tetragonal CeCuOSe (space group P4/nmm, tetragonal) was studied in HSE, where its magnetic moment equals 0.25 μB per atom.

Within PBE0, orthorhombic Na$_2$GeBr$_2$Cl$_2$ (space group Cmmm, orthorhombic) is found to have a calculated electronic band gap of 4.38 eV.

Within HSE, rhombohedral Ta$_3$Mn$_2$ (space group R$\bar{3}$m, rhombohedral) is found to have a lowest zone-center optical phonon frequency (negative if imaginary) of 159.8 cm^-1.

orthorhombic MoAu$_5$ (space group Cmmm, orthorhombic) was studied in r2SCAN-L (remark: not the ground state), where its magnetic moment equals 0.48 μB per atom.

intermetallic TaNbCu₃Al₃ (space group P4mm, no. 99) was studied in mBEEF, where its V/N equals 14.4 A^3/atom.

Within GGA-PBEsol, chalcopyrite copper gallium ditelluride (space group I$\bar{4}$2d, tetragonal) (+1.5% uniaxial strain along [001]) is found to have a V/N of 26.9 A^3/atom.

SrCa3Pt4Ga2 (space group C2) was studied in MACE-MPA-0 (machine-learned potential), where its V/N equals 22.3 A^3/atom.

tetragonal LiH$_2$N (space group P$\bar{4}$2$_1$m, tetragonal) was studied in r2SCAN+D3(BJ), where its formation enthalpy equals -0.58 eV atom⁻¹. In the lab, LiH2N (I-4) shows a formation enthalpy of -43.5 kcal/mol (298 K).

Within MACE-MPA-0 (machine-learned potential), orthorhombic WSi$_3$C$_4$ (space group Amm2, orthorhombic) (-4.5% biaxial strain in the (001) plane, other dimensions held) (remark: without LO-TO splitting) is found to have a maximum zone-center phonon frequency (no LO-TO splitting) of 800 cm^-1.

orthorhombic Sc$_2$HfO$_4$ (space group Cmmm, orthorhombic) was studied in GGA-PBEsol, where its V/N equals 12.1 A^3/atom.

monoclinic FeIr$_3$Rh (space group Cm, monoclinic) was studied in r²SCAN (remark: not the ground state), where its average DOS within approximately ±0.4 eV of the Fermi level equals 0.838 states/eV per atom, its spin polarization ratio near the Fermi energy equals 0.67 %, its highest Gamma-point phonon wavenumber of the calculated cell equals 217.6 cm^-1, its max. atomic spin moment m$_s$ equals 3.277 Bohr magnetons and its ΔE$_{mix}$ vs. I4/m FeIr$_4$ and I4/m FeRh$_4$ equals -9.702 meV/atom.

rhombohedral WCu$_4$ (space group R$\bar{3}$m, rhombohedral) was studied in AM05, where its average DOS within approximately ±0.2 eV of the Fermi level equals 0.425 states/eV per atom.

Within HISS, Si7Ge9 (space group P3m1) (+2.4% uniaxial strain along [0001], other dimensions held) is found to have a calculated electronic band gap of 0.92 eV.

rhombohedral Ti$_2$IrN (space group R$\bar{3}$m, rhombohedral) was studied in HSE, where its V/N equals 12.2 A^3/atom.

BeHgMgTe3 (space group Imm2) was studied in MACE-MPA-0 (machine-learned potential), where its lowest zone-center optical phonon frequency (negative if imaginary) equals 29.28 cm^-1.

Within HSE, tetragonal Ba$_2$Sr$_2$P$_2$O (space group I4/mmm, tetragonal) (+2% biaxial strain in the (001) plane) is found to have a calculated electronic band gap of 1.31 eV.

Within HSE, trigonal Sr$_3$S$_2$Se (space group P$\bar{3}$m1, trigonal) is found to have a calculated min. direct gap of 3.780 eV.

tetragonal Be$_2$SSe (space group I$\bar{4}$2d, tetragonal) (at 16 GPa) was studied in GGA-PBEsol, where its lowest zone-center optical phonon frequency (negative if imaginary) equals 150.8 cm^-1, its one-third of the trace of the high-frequency dielectric tensor equals 6.090, its directionally averaged long-wavelength refractive index equals 2.468 and its linear birefringence (e-ray index minus o-ray index) equals 0.001.

Within DSH+SOC, monoclinic B$_3$AsPSb (space group Cm, monoclinic) is found to have a calculated electronic band gap of 1.22 eV.

1T-vanadium(IV) selenide (+4.5% shear strain between [1-100] and [11-20]) was studied in HSE06+D3(BJ), where its calculated electronic band gap equals 0.00 eV.

cubic MgLu$_3$O (space group Pm$\bar{3}$m, cubic) was studied in PET-OMAD-S (machine-learned potential), where its V/N equals 20.0 A^3/atom.

Within GGA-PBEsol, rhombohedral La$_4$Cd$_3$Ga (space group R$\bar{3}$m, rhombohedral) is found to have a formation enthalpy of -0.37 eV atom⁻¹.

Within HSE, IrPt (space group R-3m) is found to have a lowest zone-center optical phonon frequency (negative if imaginary) of 59.29 cm^-1.

Ba4Mg4Cu3Ag (space group I4mm) was studied in HSE12s, where its V/N equals 32.2 A^3/atom.